LaPtGe (space group I41md)
functional: r2SCAN
volume: 23.1 Å³/atom

ZnO2 (space group Pa-3)
functional: r2SCAN
electronic permittivity: 3.79
lowest optical vibration at Γ: 132 cm⁻¹
highest vibration at Γ, with the longitudinal shift: 882 cm⁻¹